First-principles data

aqueous [NbO(H3SiO4)(OH)2(H2O)2], distorted octahedral, singlet, ligand bound by 1 O, protonated at O ×3; ligand, in any protonation state: silicate by B3LYP-D4/C-PCM with no outer waters → length of the niobium–oxygen bond to the ligand 2.007 Å, length of the terminal Nb–oxo bond 1.735 Å, min. bond length (Nb-OH) 1.944 Å, maximum Nb–OH bond distance 1.966 Å, r_min(Nb–O_water) 2.292 Å, maximum Nb–O(water) bond length 2.448 Å